First-principles data

With rev-vdW-DF2, we obtain for Co3InSn2 (space group P4mm) a net magnetic moment μ of 0.59 μ_B/atom.